Simulation summary

At the r2SCAN, with faces that a learned potential relaxed and DFT didn't level, Al1 Ge2 Y2 (space group Immm, orthorhombic) shows an E<sub>f</sub> (5 nm NP, from slabs relaxed by MLIP, not DFT) of -0.601 eV per atom.
At the r2SCAN+rVV10, with faces that a learned potential relaxed and DFT didn't level, Li1 N1 Ni1 (space group P2<sub>1</sub>/c, monoclinic) shows an E<sub>f</sub> (5 nm NP, from slabs relaxed by MLIP, not DFT) of -0.190 eV per atom.